DFT results

Crystal & Space group & System & Method & Remark & Result \\
\hline
isolated neutral Be–Ru diatomic system & - & energies in the center-of-mass system, classical scattering by the repulsive branch of the lowest state identified & scalar-relativistic PBE0 & not checked against measurements & diffusion cross section at 100 eV 2.13 Å²; diffusion cross section at 300 eV 1.19 Å²; diffusion cross section at 1000 eV 0.534 Å²; diffusion cross section at 3000 eV 0.223 Å² \\
polar orthorhombic (Pca21) HfO2 with La on 6.25% of the cation sites and compensating vacancies on 1.56% of the O sites & - & (001) film at -2% biaxial strain, one quasi-random Hf30La2O63 cell, single domain, axis 1 the long one and 3 along the polarization as counted from fluorite & DFT-r2SCAN & not checked against measurements & d33,eff of a clamped film along the film normal -1.86 pm/V \\
loss of Cl⁻ from RuF₂Cl₂ on gas-phase electron attachment to leave neutral RuF₂Cl & - & - & r²SCAN-D4//ωB97X-D3(BJ) & not checked against measurements; a ground state's spin is unsure & thermodynamic energy threshold E_thr at 0 K -1.07 eV \\
monoclinic (P21/c) Hf0.5Zr0.5O2 with Gd on 3.12% of the cation sites and Ta on 3.12% of the cation sites & - & stress-free, one quasi-random Hf15Zr15GdTaO64 cell & DFT (LDA) & not checked against measurements & ε∞ (mean) 5.16 \\
SiC & P6₃mc, hexagonal & Ni interstitial at the Si-core 90° basal Shockley partial dislocation, 4H polytype, Burgers vector 1/3⟨1-100⟩, line along ⟨11-20⟩, glide plane (0001), core structure: glide set, with the double-period reconstruction, one defect per 12.3 Å of line & dielectric-dependent r²SCAN hybrid on r²SCAN geometries & the same calculation in r2SCAN missed its lab check in Si & defect–dislocation binding energy for q = 0, positive for attraction 1.47 eV \\
H₂O* dissociation into OH* + H* on the Ru(101̄5) surface at an acac coverage of 1.8 nm⁻² & - & 1.69 nm² cell, acac: acetylacetonate & rev-vdW-DF2 & this method missed its lab check on clean surfaces' barriers; the barrier may be far too high, as the path may not begin at the reactant's lowest pose; any barrier to entering the layer is left out & Ea,app (from the gas-phase reactant) -0.09 eV \\
amorphous In-Ga-Zn-O (In:Ga:Zn = 1:3:6) & - & pristine structure & LAK ΔSCF on r²SCAN geometries & such values missed their lab check; a learned potential made the glass & change in the mean binding-energy difference O 1s less Ga 2p (relative to crystalline β-Ga2O3, mean over 4 quenched samples) -0.18 eV; change in the mean binding-energy difference O 1s less Ga 2p (relative to crystalline β-Ga2O3, lowest of 4 quenched samples) -0.22 eV; change in the mean binding-energy difference O 1s less Ga 2p (relative to crystalline β-Ga2O3, highest of 4 quenched samples) -0.13 eV; spread (1 SD) of the change in the mean O 1s − Ga 2p core-level binding energy separation among 4 quenched structures 0.04 eV; change in the mean binding-energy difference O 1s less In 3d (relative to crystalline In2O3, mean over 4 quenched samples) 0.21 eV; change in the mean binding-energy difference O 1s less In 3d (relative to crystalline In2O3, lowest of 4 quenched samples) 0.05 eV \\
Ruddlesden-Popper Sr3Ti2O7 with 2 La for Sr and 2 Sc for Ti in 2 formula units & - & lowest arrangement found, stress-free, space group P-1, the ideal Ruddlesden-Popper cell's axes a ≤ b, single domain at 0 K and fixed strain & r²SCAN+rVV10 with PBEsol's Born charges and ε∞ & this method missed its lab check; a very soft mode makes the permittivity uncertain along one axis & smallest principal component of the static permittivity tensor 27.3; principal static dielectric constant ε2 (ε1 ≤ ε2 ≤ ε3) 32.3; maximum principal static relative permittivity 76.8 \\
cristobalite-like GeSe2 & I-42d & interstitial O & r²SCAN+rVV10 with HSE06 band edges & a lower state may be missing; the guest may have taken a host atom's site & transition level (+2/0) above Ev 0.35 eV; transition level (+2/0) below Ec 2.03 eV; transition level (0/-2) above Ev 1.92 eV; transition level (0/-2) below Ec 0.45 eV \\
rutile TiO2 with 2 Sc for Ti and 1 O vacancy in 12 formula units & - & lowest arrangement found, stress-free, space group Pm, the ideal rutile cell's axes a ≤ b, single domain at 0 K and fixed strain & r²SCAN+rVV10 with PBEsol's Born charges and ε∞ & this method missed its lab check; the rutile cell can't hold a distortion that may lower it; the cell is polar, so this may be a frozen ferroelectric's response; undoped rutile TiO2 comes out much too soft & smallest principal component of the static permittivity tensor 37.7; principal static dielectric constant ε2 (ε1 ≤ ε2 ≤ ε3) 71.4; maximum principal static relative permittivity 78.4 \\
low-density non-crystalline InGaZnO₄ (mass density 5.24 g/cm³) & - & Ga atom (bonded to 4 O; 3.71 Å from the defect) at an O vacancy holding one H (charge +1; as H on metal; the missing O was bonded to 1 In and 2 Zn; nearest metals Zn at 1.8 Å, In at 2.2 Å, Zn at 2.9 Å, Ga at 3.1 Å and Ga at 3.2 Å) & DFT-r2SCAN & not checked against measurements; a learned potential made the glass; without the cell's charged background, about 0.2 eV higher per unit of positive charge; with the core hole its sign may differ & initial-state chemical shift of the Ga 1s binding energy from its mean in the defect-free film 0.51 eV; initial-state ΔBE(Ga 1s) vs. the same atom without the defect 0.09 eV \\
wurtzite-structure AlN containing 16.7 at.% calcium and 16.7 at.% titanium relative to total cations & - & (0001) film, 0% epitaxial strain, one Al₃₂Ca₈Ti₈N₄₈ SQS supercell, single-domain state & DFT (LDA) & not checked against measurements & elastic modulus C11 286 GPa; elastic modulus C12 140 GPa; elastic modulus C13 121 GPa; elastic modulus C33 230 GPa; elastic modulus C44 83 GPa \\
gas-phase reaction BiH2(nPr) → BiH + C3H8 & - & - & PBE0-D3(BJ) & not checked against measurements; the products need a change of spin & ΔH‡_298K for a single step 141.5 kJ/mol; single-step entropy of activation, ΔS‡, at 298 K and 1 bar 4 J/(mol K) \\
Cl2 adsorbed on bare monoclinic HfO2(-111) & - & coverage 0.76 per nm², intact & r²SCAN+rVV10 & at best metastable, as a reacted form is lower in r2SCAN+rVV10 & shortest Cl_ads–Hf_surf bond distance 2.65 Å; largest change in Cl-Cl bond length on adsorption 0.075 Å \\
dissociation of adsorbed SiBr₂ into SiBr* and Br* on Si-terminated t-WSi₂(112) (tetragonal) & - & - & rev-vdW-DF2 & - & Si-Br bond length in the transition state (breaking bond) 2.44 Å; magnitude of the imaginary vibrational wavenumber at the saddle point, slab kept rigid 35 cm⁻¹; net Bader charge of the adsorbate at the transition state -0.32 e; E_ZPE(TS) − E_ZPE(IS) -0.01 eV \\
Ru on Hf's site in a stack of amorphous HfO2 between Ru(0001) electrodes & - & distance to the outermost electrode plane 2.1 Å, interface 1, neighbours: 5 O, 3 Ru, sheet density 10.5×10¹³ cm⁻² & DFT-PBEsol & one site in one model; includes another atom's leaving its site & number of electrons transferred from the defect to the electrode (Bader) -1.05; Bader charge on Ru 0.68 e \\